First-principles data

Calculations on Mo2GdKO6 (P4/mmm, no. 123) with DFT-PBE yield a largest atomic spin magnetic moment of 6.583 μ_B.

Calculations on ordered EuS0.5Te0.5 (P4/mmm, no. 123) with DFT-HSE06 yield a largest atomic spin magnetic moment of 6.720 μ_B.

Calculations on copper iron tin sulphide (Fmm2, no. 42) with DFT-PBE yield a largest atomic spin magnetic moment of 2.904 μ_B.

Calculations on MnAg2NaF6 (P21/c, no. 14) with DFT-r2SCAN yield a largest atomic spin magnetic moment of 3.760 μ_B.

Calculations on VPbSe3 (Pm-3m, no. 221) with DFT-PBEsol (remark: not the ground state; doubtful) yield a largest atomic spin magnetic moment of 1.205 μ_B.

Calculations on VFeO2F4 (P31, no. 144) with PBE+U yield a largest atomic spin magnetic moment of 4.350 μ_B.

With DFT-r2SCAN, we obtain for colquiriite-type FeCaLiF6 a largest atomic spin magnetic moment of 4.290 μ_B.

With PBE+U, we obtain for Re4GdP12 (Im-3, no. 204) a largest atomic spin magnetic moment of 6.890 μ_B.